{"formula": "tetragonal Co2IrTi3", "sg": "No. 123", "case": "point defect C_{i}×, 24-atom host supercell, chemical potentials taken from the elemental phases", "xc": "hybrid DFT (HSE06)", "remark": "doubtful: it includes the strain energy of another functional's geometry", "formation enthalpy [eV]": 0.67}
{"formula": "monoclinic ordered Sn0.1Ge0.1Si0.8", "sg": "No. 8", "xc": "DFT (r2SCAN)", "unit-cell parameter a [Å]": 20.46, "length of lattice vector b [Å]": 3.933, "c lattice constant [Å]": 5.574, "D_calc [g/cc]": 3.201, "average nearest-neighbour interatomic distance [Å]": 2.376, "conventional-cell β [°]": 105.8}
{"formula": "ramsdellite titania", "xc": "OFR2", "remark": "doubtful: it includes the strain energy of another functional's geometry", "heat of formation [eV per atom]": -3.15, "experimental value": "TiO2 (phase not stated): formation enthalpy -938.7 kJ/mol (298 K)"}
{"formula": "cubic Ba4LaO12Sn3", "sg": "No. 229", "case": "point defect V_{O}× (next to 1 Sn), 40-atom host supercell, chemical potentials taken from the elemental phases", "xc": "BEEF-vdW", "remark": "doubtful: it includes the strain energy of another functional's geometry", "formation enthalpy [eV]": 0.41}
{"formula": "monoclinic ordered In0.625Ga0.375P0.5As0.5", "sg": "No. 8", "xc": "hybrid DFT (HSE06)", "theoretical largest spacing between adjacent energy levels near the Fermi level [eV]": 1.080, "theoretical ε(lowest unoccupied) − ε(highest occupied) [eV]": 1.080}
{"formula": "tetragonal MoO12RuSr4Ti2", "sg": "No. 139", "xc": "DFT (PBEsol)", "average volume per atom [A^3/atom]": 11.9}
{"formula": "triclinic AsSSi", "sg": "No. 2", "case": "two-dimensional structure, 2-layer", "xc": "rev-vdW-DF2", "CBM depth below vacuum [eV]": 4.03}
{"formula": "(001)-oriented orthorhombic Rh2Ta surface", "sg": "No. 63", "case": "3.9 Å thick", "xc": "HISS", "workfunction [eV]": 4.66}
{"formula": "rhombohedral Al7La3Mg2", "sg": "No. 166", "case": "point defect In_{Al} (7-fold site), 1 in every 28 substituted", "xc": "DFT (r2SCAN)", "substitutional energy [eV]": -0.04}
{"formula": "(10-10)-oriented hexagonal OSc2Zr surface", "sg": "No. 194", "case": "10.9 Å thick", "xc": "DFT (r2SCAN)", "average nearest-neighbour interatomic distance [Å]": 2.394, "slab thickness d between the centres of the outermost atoms [Å]": 9.767, "smallest interatomic separation [Å]": 2.140}
{"formula": "(001)-oriented tetragonal CoRh8 surface", "sg": "No. 139", "case": "7.5 Å thick", "xc": "DFT (PBEsol)", "remark": "not the ground state", "total magnetic moment per atom [μB/atom]": 0.33}
{"formula": "orthorhombic AgS4ScZr", "sg": "No. 74", "case": "point defect V_{Zr}×, 28-atom host supercell, chemical potentials taken from the elemental phases", "xc": "DFT (PBEsol)", "formation enthalpy [eV]": 8.51}